Computed values

[r2SCAN+rVV10] In2GaAlSe6 (Pm): atomic volume = 25 Å^3/atom
[r2SCAN] Lu3GaO6 (R-3): conduction-band density of states effective mass = 0.41 m₀, electron effective mass in the lightest direction = 0.40 m₀, largest principal value of the conduction-band effective mass tensor = 0.48 m₀, interband spacing to the next-higher band at the electron band edge = 1.22 eV, hole DOS mass = 6.91 m₀, smallest principal effective mass of holes = 2.49 m₀
[r2SCAN] BaCaPb (P4/nmm): theoretical direct gap E_g^dir = 0.46 eV
[r2SCAN+rVV10] KSmSe2 (R-3m): enthalpy of formation = -2.0 eV/atom